First-principles data

We ran r2SCAN+rVV10 on K2TlVTe4 [I-42m] and found that its mean electron mass is 1.30 m_e. When Cs2PbZn2S4 [C2/m] is calculated with r2SCAN+rVV10, the mean electron mass is 0.51 m_e. We ran r2SCAN+rVV10 on cubic BiAuCaBa [F-43m, #216] and found that its mean electron mass is 0.15 m_e. When monoclinic C$_{16}$H$_{13}$BrN$_2$O$_3$ [Cc, #9] is calculated with r2SCAN+rVV10, the mean electron mass is 3.30 m_e. When tetragonal NbCoRa$_2$O$_6$ [I4/mmm, #139] is calculated with r2SCAN+U, the mean electron mass is 5.00 m_e. When monoclinic PuK$_2$O$_3$ [C2/m, #12] is calculated with r2SCAN meta-GGA, the mean electron mass is 13.00 m_e. We ran r2SCAN+rVV10 on C8H14CdCl2N6O2 [P-1] and found that its mean electron mass is 4.60 m_e. When triclinic C$_{26}$H$_{22}$N$_4$O$_{10}$Zn$_2$ [P-1, #2] is calculated with r2SCAN+rVV10, the mean electron mass is 11.00 m_e. We ran r2SCAN+U+rVV10 on CdI2-type CoO$_2$ and found that its mean electron mass is 4.20 m_e. We ran r2SCAN+rVV10 on monoclinic ZnNaKTe$_2$ [C2/c, #15] and found that its mean electron mass is 0.28 m_e. We ran r2SCAN+rVV10 on monoclinic UOI$_3$ [C2/m, #12] and found that its mean electron mass is 31.00 m_e. When rhombohedral InGeTe$_3$ [R-3, #148] is calculated with r2SCAN+rVV10, the mean electron mass is 0.21 m_e. When RbC2N2I3 [Pmmn] is calculated with r2SCAN+rVV10, the mean electron mass is 1.60 m_e. When cubic RhMgBa$_2$O$_6$ [Fm-3m, #225] is calculated with r2SCAN meta-GGA, the mean electron mass is 1.00 m_e. We ran r2SCAN+rVV10 on orthorhombic CmPoCl [Pnma, #62] and found that its mean electron mass is 0.73 m_e. When Fr2PtH4 [I4/mmm] is calculated with r2SCAN+rVV10, the mean electron mass is 0.49 m_e. We ran r2SCAN+U on orthorhombic MoCsF$_6$ [Immm, #71] and found that its mean electron mass is 42.00 m_e. We ran r2SCAN+U+rVV10 on monoclinic TiMgRbBr$_6$ [C2/c, #15] and found that its mean electron mass is 12.00 m_e. We ran r2SCAN+U+rVV10 on monoclinic MnCaCsCl$_5$ [C2/c, #15] and found that its mean electron mass is 1.10 m_e. When trigonal ZrRh$_2$Sr$_4$O$_9$ [P321, #150] is calculated with r2SCAN meta-GGA, the mean electron mass is 8.20 m_e. We ran r2SCAN+rVV10 on monoclinic C$_{10}$H$_{22}$N$_2$O$_4$Zn [C2/c, #15] and found that its mean electron mass is 22.00 m_e. When tetragonal IrLi$_2$F$_6$ [P4$_2$/mnm, #136] is calculated with r2SCAN meta-GGA, the mean electron mass is 21.00 m_e. When monoclinic In$_2$BeBr$_4$ [P2$_1$/m, #11] is calculated with r2SCAN+rVV10, the mean electron mass is 0.47 m_e. We ran r2SCAN+rVV10 on triclinic C$_{11}$H$_{13}$ON$_4$Cl [P1, #1] and found that its mean electron mass is 3.70 m_e. When Cs3SbS3 [P213] is calculated with r2SCAN+rVV10, the mean electron mass is 6.00 m_e. When triclinic C$_{16}$H$_{28}$MnN$_{10}$O$_{10}$ [P-1, #2] is calculated with r2SCAN+rVV10, the mean electron mass is 18.00 m_e. We ran r2SCAN+U on rhombohedral PdCoRb$_2$Cl$_6$ [R-3m, #166] and found that its mean electron mass is 0.56 m_e. When PtGe2Te2S2 [C2/m] is calculated with r2SCAN+rVV10, the mean electron mass is 0.18 m_e. We ran r2SCAN+rVV10 on monoclinic SnPbI$_4$ [C2/m, #12] and found that its mean electron mass is 0.37 m_e. When triclinic AuNaH$_3$ [P-1, #2] is calculated with r2SCAN+rVV10, the mean electron mass is 0.38 m_e. We ran r2SCAN+U+rVV10 on rhombohedral MoLiCs$_2$Cl$_6$ [R-3m, #166] and found that its mean electron mass is 3.40 m_e. When C10H7F3O3 [P-1] is calculated with r2SCAN+rVV10, the mean electron mass is 6.90 m_e.